one-shot HSE06 on r2SCAN+rVV10 orbitals and geometries run on free-standing (10-11) film of 8 cation layers cut from hexagonal (P-3m1) La2O3, indices defined for lattice constants 3.9, 3.9, 6.1 Å, nothing adsorbed (remark: not checked against measurements) finished: γ_surf (mean of both faces) = 1.2 J/m2, energy relative to the bulk hexagonal (P-3m1) phase = 256.7 meV per cation